{"compound": "InSc2Al2N5", "space_group": "C2/m", "method": "GGA-PBE", "length of lattice vector a [Å]": 10.40, "b-axis length [Å]": 3.098, "unit-cell edge length c [Å]": 7.575, "mass density [g cm⁻³]": 5.125, "average nearest-neighbor distance ⟨d_NN⟩ [Å]": 2.135, "average distance from In to its 6 nearest neighbors [Å]": 2.295}
{"compound": "In4GaSb5", "space_group": "Cm", "method": "RPBE", "electronic density of states near the Fermi level (within about 0.4 eV) [states/eV per atom]": 0.027}